Simulation summary

| Formula | Space group | System | Theory | Remark | Result |
|---|---|---|---|---|---|
| Pt3W | P6_3/mmc | substitutional niobium impurity at the tungsten site, 1 in 6 | DFT (PBEsol) | - | density of states within about 0.4 eV of the Fermi energy 0.576 states/eV per atom |
| BaBiCa | P4/nmm | - | DFT (LDA) | - | computed bandgap 0.00 eV |
| AuCoIn3 | P3m1 | (11-20) surface, 4.5 Å film | r²SCAN+rVV10 | - | E_surf 1.06 J/m2 |
| AlCd2CuSe4 | I-4 | - | hybrid DFT (HSE06) | - | me* 0.13 m₀ |
| Sc3GaN4 | C2/m | neutral N vacancy (next to 1 Ga and 5 Sc), 32-atom cell, from the pure elements | SCAN+rVV10 | doubtful: it includes the strain energy of another functional's geometry | formation energy E_f 3.98 eV |
| InMgPt | F-43m | (110) surface, 11.1 Å film | DFT (r2SCAN) | - | electron work function 4.05 eV |
| AuFe2Pd5 | Pbam | - | DFT (PBEsol) | - | lattice parameter a 5.454 Å; length of lattice vector b 10.90 Å; lattice parameter c 3.856 Å |
| PdRh4Ta5 | P4/mmm | (101) surface, 11.2 Å film | DFT (r2SCAN) | - | electron work function 4.10 eV |